Calculated properties

Sr2MnReO6 in Fm-3m by PBE (remark: doubtful) → net magnetic moment μ 0.2 Bohr magnetons per atom [experimental value: Sr2MnReO6 (double perovskite, P21/c): saturation moment per atom 0.28 μB (4.2 K, at 5 T)]
Na5NiSO2 in P4/mmm by PBEsol → net magnetic moment μ 0.1 Bohr magnetons per atom
FeSb in Cmcm, (001) in-plane biaxial strain of -0.8% by PBEsol → net magnetic moment μ 0.0 Bohr magnetons per atom
spinel MnGa2O4 by MS2 → net magnetic moment μ 0.0 Bohr magnetons per atom
Ba3Mn2Se8 in R-3m by r2SCAN → net magnetic moment μ 0.3 Bohr magnetons per atom
Sr5Ni2V3O14 in P-3m1 by PBE+U → net magnetic moment μ 0.0 Bohr magnetons per atom
CsRbMnCl4 in I4mm, spins alternating (001) planes by PBE0 → net magnetic moment μ 0.0 Bohr magnetons per atom
CdCoF4 in Cmmm, +4.5% shear deformation between [001] and [100] by PBEsol → net magnetic moment μ 0.5 Bohr magnetons per atom
Na2ZnVO4 in P-6m2 by r2SCAN → net magnetic moment μ 0.0 Bohr magnetons per atom
CsLiMn3O6 in C2 by PBEsol → net magnetic moment μ 0.3 Bohr magnetons per atom
Fe in I4/mmm, ε = +1.6% along [100], all other strain components zero by PBE → net magnetic moment μ 0.0 Bohr magnetons per atom [experimental value: Fe (bct, I4/mmm): saturation moment per atom 2.2 μB (40 K, 0.8 nm film on MgO(001), Au capped, polarised neutron reflection)]
CaMn4O8 in R-3m by r2SCAN → net magnetic moment μ 0.8 Bohr magnetons per atom